Calculated properties

DFT (r2SCAN) run on CaPtP in I41md finished: density = 7.55 g/cm³, energy above competing phases = 16 meV/atom, cohesive energy = 4.99 eV/atom, states at Fermi level = 0.31 per eV per atom
r2SCANh run on Cd7Ga8SnP8S8 in P1, #1 finished: volume = 23 Å³ per atom
DFT (r2SCAN) run on B20 PtAl, (201) slab finished: surface energy = 1.8 J/m²
DFT (r2SCAN) run on PdSnF6 in R-3 finished: density = 4.98 g/cm³, energy above competing phases = -58 meV/atom, cohesive energy = 3.78 eV/atom
a fit to the RPA's screening (on r2SCAN's bands) run on SrZn2Te3 in Cc, #9 finished: inverse range of the screening = 1.15 Å⁻¹
DFT (r2SCAN) run on Ti3ON in C2/m, #12 finished: bulk modulus = 208 GPa
DFT (r2SCAN) run on Hf3Pt3Zn2 in P6_3/mcm, #193 finished: volume = 17 Å³ per atom
DFT (r2SCAN) run on hexagonal tricobalt nitride finished: energy of formation = 0.2 eV per atom
DFT (r2SCAN) run on CaMn2Ge2 in I4/mmm, #139 finished: net moment = 0.0 μB per atom
r2SCAN+rVV10 run on RuIn3Al8Sb12 in P1 finished: net moment = 0.0 μB per atom
DFT (r2SCAN) run on Li2Mg3Si2 in R3m, #160 finished: volume = 18 Å³ per atom
r2SCAN+rVV10 run on Ag2HgS2 in C2/m, #12 finished: net moment = 0.0 μB per atom